According to DFT-r2SCAN, the (130) surface of Th2Al3Si4 (Cmce) has a surface energy σ of 1.0 J/m^2.
At the r2SCAN+rVV10 level, a (021)-oriented InRe4C14O14I3 surface (C2/c) shows a surface energy σ of 0.1 J/m^2.
At the DFT-r2SCAN level, the (010) surface of Sc8Sb4S3 (C2/m) shows a surface energy σ of 0.5 J/m^2.
At the DFT-r2SCAN level, a (001)-oriented BaHf4N6 surface (P2_1/m) shows a surface energy σ of 0.8 J/m^2.
At the DFT-PBEsol level, a (110)-oriented MgRu2Sb surface (Fm-3m) shows a surface energy σ of 1.8 J/m^2.
According to DFT-r2SCAN, a (110)-oriented LuNiBC surface (P4/nmm) (NSP calculation) has a surface energy σ of 1.8 J/m^2.
According to DFT-r2SCAN, a (010)-oriented Cu2HgSiTeS3 surface (Cm) has a surface energy σ of 0.4 J/m^2.
According to r2SCAN+rVV10, the (10-2) facet of Rb2Pt(CN)4 (rubidium tetracyanoplatinate(II)) (P2_1/c) has a surface energy σ of 0.2 J/m^2.
According to DFT-r2SCAN, a (111)-oriented D022 vanadium trialuminide surface has a surface energy σ of 1.9 J/m^2.
At the DFT-r2SCAN level, a (01-1)-oriented Ge2Te3 surface (P1) shows a surface energy σ of 0.1 J/m^2.
At the DFT-r2SCAN level, the (010) surface of Ca3Ga2O6 (P21/c) shows a surface energy σ of 0.7 J/m^2.
At the DFT-r2SCAN level, a (110)-oriented Ru16AlSi15 surface (Fm-3m) shows a surface energy σ of 1.8 J/m^2.